{"compound": "β-gallia-type Ga2O3 (100) with a Sb (0001) overlayer", "method": "r2SCAN+rVV10 with HSE06 band edges", "n-SBH [eV]": 0.707}